## Ba2Mg3Zn in R-3m
AM05 results
density of states within about 0.4 eV of the Fermi energy: 0.881 states/eV per atom

## Ti3AlC in R-3m, Tl substituting for Al, 1 in 7
DFT-HSE06 results
density of states within about 0.4 eV of the Fermi energy: 0.448 states/eV per atom